Computed values

| Crystal | Space group | Method | Inverse range of the screening [Å⁻¹] |
|---|---|---|---|
| Na2Y2(PO4)2(SO4) | #9 | a fit to the RPA's screening (on r²SCAN's bands) | 1.33 |